First-principles data

SCAN predicts that wurtzite SiGe in P63mc (+4.5% biaxial strain in the (0001) plane, other dimensions held) has an energy relative to the unstrained cell of 52.39 meV/atom and a mean in-plane stress, positive in tension of 8.411 GPa.
r2SCAN predicts that hexagonal HfPbSi3O9 in P-6c2 has a density of 5.334 g/cm³, a mean distance to the nearest neighbour of 1.726 Å, a lattice constant a of 6.632 Å, a lattice constant c of 10.04 Å and a mean distance from the Pb site to its 6 nearest neighbours of 2.659 Å.
PET-OMat-S (machine-learned potential) predicts that K2NaScF6 in P4/mmm (-0.8% biaxial strain in the (110) plane) has an energy relative to the unstrained cell of 0.621 meV/atom and a mean in-plane stress, positive in tension of -0.793 GPa.
r2SCAN+rVV10 predicts that Pt3Se4Te2 in P3m1 (-2% biaxial strain in the (0001) plane) has a density of states within about 0.2 eV of the Fermi level of 0.282 states/eV per atom.
PBE gives tetragonal PbSi in I-4m2 (lattice fixed to that of PbGa) a calculated band gap of 0.00 eV.
PET-OMAD-S (machine-learned potential) gives rhombohedral ZnCdSSe in R3m (lattice fixed to that of HgZnSSe) an elastic constant C44 of 18.46 GPa.
HSE03 gives VF2 in P42/mnm (+0.5% biaxial strain in the (001) plane) a largest spin moment on one atom of 2.732 μB.
r2SCAN+rVV10 predicts that ZrNbCN in P4/mmm (+1% biaxial strain in the (001) plane) has a density of states within about 0.2 eV of the Fermi level of 0.357 states/eV per atom and a mean Fermi velocity of 8.025 10⁵ m/s.